Calculated properties

Ta4Al3 [P6/mmm] by PET-MAD-S 1.6 (machine-learned potential) → bulk elastic modulus 175 GPa
tungsten digermanide (WGe2) [I4/mmm] by PET-OMAD-S (machine-learned potential) → bulk elastic modulus 187 GPa
Ag3Na3Sb2 [R-3m] by PBEsol → bulk elastic modulus 30 GPa
HfZrCSb [P63mc] by PET-OMat-S (machine-learned potential) → bulk elastic modulus 137 GPa
VAlBa2O6 [Fm-3m] by PBEsol → bulk elastic modulus 177 GPa
Sr2CdP2 [Cmc21] by PBEsol → bulk elastic modulus 49 GPa
Cd3PtBa [I4mm] by PBEsol → bulk elastic modulus 55 GPa
Cr3VCN [Imm2] by PBEsol → bulk elastic modulus 226 GPa